Simulation summary

Calculations on substitutional sulfur on the arsenic site in orthorhombic In3AlAsSb3 (Amm2) (1 in 4) with optPBE-vdW yield a substitution energy E_sub of -0.4 eV.

With SOGGA, we obtain for Fe3PtPd2 (Pmmm) a mean density of states in a window of roughly ±0.4 eV centred on EF of 0.788 states/eV per atom, a spin polarization ratio near the Fermi energy of -54.46 % and a maximum site-projected spin moment of 3.012 μ_B.

Calculations on monoclinic Mn4AlFeCo2C8 (C2) with GGA-PBEsol yield a theoretical density of 5.486 g cm⁻³, an average nearest-neighbour interatomic distance of 1.825 Å, a cell parameter a of 6.059 Å, a b-axis length of 8.475 Å, a c-axis length of 6.090 Å and a lattice angle β of the conventional cell of 90.15 °.

With vdW-DF-cx, we obtain for trigonal Ti3IrCo2 (10-10) (P-3m1) (11.0 Å film) (remark: doubtful: it includes the strain energy of another functional's geometry) an E_surf of 2.6 J/m².

Calculations on the (010) surface of Ba2Cu2BiS5 (C2/m) (8.1 Å film) with optB88-vdW yield a mean density of states in a window of roughly ±0.2 eV centred on EF of 0.495 states/eV per atom.

Calculations on substitutional titanium on the tin site in orthorhombic CuSbSnS4 (Imma) (1 in 4) with rVV10 (remark: doubtful: it includes the strain energy of another functional's geometry) yield a substitution energy E_sub of -2.9 eV.

With HSE, we obtain for substitutional niobium on the germanium site in A15 Mo3Ge (12.5% Nb) a mean density of states in a window of roughly ±0.4 eV centred on EF of 0.436 states/eV per atom.

Calculations on trigonal Ba3FeSb2O6 (10-10) (P-3m1) (10.0 Å film) with vdW-DF (remark: not the ground state) yield a mean density of states in a window of roughly ±0.2 eV centred on EF of 0.278 states/eV per atom, a spin polarization ratio near the Fermi energy of -69.47 % and a maximum site-projected spin moment of 3.559 μ_B.

Calculations on substitutional mercury on the zinc site in monoclinic Ca5ZnO6 (C2/m) (1 in 4) with SOGGA (remark: doubtful: it includes the strain energy of another functional's geometry) yield a substitution energy E_sub of 1.6 eV.

With TASK, we obtain for TaS2H (R3m) a hole eff. mass (directional harmonic avg.) of 0.772 m_e.

Calculations on substitutional scandium on the yttrium site (8-fold site) in hexagonal Y5Ge3 (P63/mcm) (1 in 20) with HSE yield a substitution energy E_sub of 0.1 eV.

With r²SCAN, we obtain for the (010) surface of Nb2TiC3 (C2/m) (9.3 Å film) a mean density of states in a window of roughly ±0.2 eV centred on EF of 0.401 states/eV per atom.